{"formula": "SnCl4 adsorbed on the clean Mo(110) surface", "case": "coverage 0.89 per nm², reacted: split into Sn (on Mo) and 4 × Cl (on Mo), 4 Sn-Cl bonds opened", "xc": "rev-vdW-DF2", "shortest adsorbate–surface Sn–Mo distance [angstrom]": 2.75}
{"formula": "a-In–Ga–Zn–O with cation ratio In:Ga:Zn = 5:1:6", "case": "Ga atom (bonded to 5 O; 3.75 Å from the defect) at an O vacancy holding two H (charge 0; as two H on metals; the missing O was bonded to 1 In and 3 Zn; nearest metals Zn at 1.9 Å, Zn at 1.9 Å, In at 2.1 Å, Zn at 2.2 Å and In at 3.6 Å)", "xc": "DFT-r2SCAN", "remark": "not checked against measurements; a learned potential made the glass; with the core hole its sign may differ", "ΔEB(Ga 1s, initial state) with respect to the pristine-film Ga average [eV]": 0.01, "initial-state contribution to the Ga 1s binding energy shift, referenced to the same atom with no defect present [eV]": -0.03}
{"formula": "amorphous SiO2 network", "case": "one H2O molecule, single-cell bottleneck, center-to-nearest-atom distance 2.48 Å in the pristine glass, closest approach 1.86 Å between H and O", "xc": "r2SCAN+rVV10", "remark": "this method missed its lab check on average over such films; a learned potential made the glass; the gas only turns or shifts at the saddle; the barrier is only a lower bound for its path; one of the path's saddles is unconfirmed, so the barrier may be too low; the top is approximate, as no saddle converged", "permeation activation energy EP (maximum along the most favorable pathway through the glass, measured from the free gas) [eV]": -0.22, "diffusion energy barrier ΔE_diff (top of the easiest pathway through the glass, with the lowest-energy site as zero) [eV]": 0.31, "ZPE-corrected minus uncorrected permeation barrier [eV]": 0.08}
{"formula": "substrate-free Hf0.5Zr0.5O2 film 8 cation layers thick, cut parallel to the (-101) plane of the monoclinic P21/c crystal", "case": "Hf/Zr alternating plane by plane, after adsorption of 1 HF per side per 35 Å² cell", "xc": "r2SCAN on r2SCAN+rVV10 geometries", "remark": "not checked against measurements", "surface formation energy (mean of both faces, relative to the crystal and free HF at 0 K) [J m⁻²]": 0.39, "energy with respect to the bulk monoclinic (P21/c) phase and isolated HF at 0 K [meV per cation]": 106.3, "binding energy per adsorbed HF relative to the pristine film (negative for favorable binding) [eV]": -2.490}
{"formula": "the reactant complex of the gas-phase oxidative addition Ni(CO)3 + CH3OH → NiH(CH3O)(CO)3", "case": "singlet", "xc": "ωB97X-D3(BJ)", "O–H separation for the bond that undergoes scission in the reaction [angstrom]": 0.96, "Mayer bond order of the O–H bond broken in the reaction": 0.97, "distance between the Ni and O atoms that become bonded in the reaction [angstrom]": 2.22, "MBO(Ni–O) for the bond formed during the reaction": 0.17, "distance between the Ni and H atoms that become bonded in the reaction [angstrom]": 2.68, "MBO(Ni–H) for the bond formed during the reaction": 0.00}
{"formula": "otherwise H-passivated Si(111) surface", "case": "reaction AsH3(g) → AsH2* + H* (dissociative adsorption) at two neighbouring top atoms (bare Si and bare Si), surface cell area 1.15 nm²", "xc": "HSE06-D3(BJ)//r2SCAN+rVV10", "remark": "r2SCAN+rVV10 missed its lab check on barriers; a barrierless path may exist", "ΔE‡ (from the adsorbed state) [eV]": 0.01, "ΔETS with reactants at infinite separation as reference [eV]": -0.95, "reverse activation energy [eV]": 1.94}
{"formula": "c-boron nitride", "case": "nitrogen vacancy, charge +2, spin 1/2, about Td symmetry, nucleus: N with 4 B at 1.49 to 1.61 Å, 1.49 Å from the atom with the most spin, mean of 12 alike", "xc": "PBEsol on HSE06 geometries", "isotropic hyperfine parameter A_iso of ¹⁴N [MHz]": -0.61, "axial part b of the ¹⁴N hyperfine interaction (A∥ = a_iso + 2b) [MHz]": 0.97, "¹⁴N nuclear quadrupole coupling constant [MHz]": -0.52, "Voronoi atomic spin population ρ [electrons]": 0.014}
{"formula": "a-In–Ga–Zn–O with cation ratio In:Ga:Zn = 5:1:3", "case": "O atom (bonded to 1 In and 2 Ga; 2.63 Å from the defect) at interstitial H (charge -1; as H on metal; nearest metals Zn at 1.7 Å, Ga at 1.7 Å, Zn at 2.8 Å, Zn at 2.9 Å and Ga at 3.1 Å)", "xc": "HSE06 on r2SCAN geometries", "remark": "such values missed their lab check; a learned potential made the glass; usually not the lowest form at this charge; includes a lasting rearrangement of the glass", "¹⁷O QCC (C_Q) [MHz]": 4.97}
{"formula": "the aqueous cleavage of the Si-O bond of Si(CH2NH2)(OH)2-OSiH3 (a cluster model of a low-k film or a silane's monolayer) by water (helped by H3PO4)", "case": "3 further explicit waters, etchant at 1 mol/L, associative path", "xc": "ωB97M-V/C-PCM//B3LYP-D4", "remark": "this method missed its lab check", "Gibbs free energy of activation ΔG‡ at 25 °C for the greatest climb from the reactants or any previously reached minimum [kJ mol⁻¹]": 51.9, "decadic logarithm of the Eyring–Polanyi rate per bond in s⁻¹ at 25 °C with etchant at 1 mol dm⁻³": 3.7}
{"formula": "tetragonal BaTiO3(001) film (space group P4mm) between two short-circuited RuO2-terminated SrRuO3(001) electrodes", "case": "17 cation planes thick, ending in BaO, cubic perovskite SrRuO3 strained to fit the film, abrupt single-domain model, with Pb in place of all the outermost cations at its top interface", "xc": "LDA on r2SCAN+rVV10 geometries", "remark": "not checked against measurements", "energy of the up-polarized state relative to the down-polarized state [J m⁻²]": 0.03}
{"formula": "AsGeSe", "sg": "Pnna, #52", "case": "phosphorus on the selenium site, chemical potentials referenced to the elemental phases", "xc": "r2SCAN+rVV10 with HSE06 band edges", "remark": "not checked against measurements", "E_form (EF at midgap) [eV]": 1.53, "stable charge state q at midgap EF [e]": -1}
{"formula": "gas-phase dissociative electron attachment e⁻ + MoCl4(NEt2) → MoCl3(NEt2)⁻ + Cl", "xc": "B2GP-PLYP-D3(BJ)//ωB97X-D3(BJ)", "remark": "not checked against measurements", "thermochemical onset at 0 K [eV]": 0.53}